Computed values

Ba4Sn3O10 (space group I4/mmm)
functional: LDA
static permittivity (at 0 K): 19.1

tetragonal lead titanium oxide
functional: LDA
remark: the same calculation in r2SCAN+rVV10 missed its lab check; functionals give different forms of the perovskite cell; the cell is polar, so this may be a frozen ferroelectric's response
static permittivity (at 0 K): 124.0